Calculated properties

## C1 S1 Ti4(100) (I-4m2), 8.9 Å film
PBEsol results
WF: 3.56 eV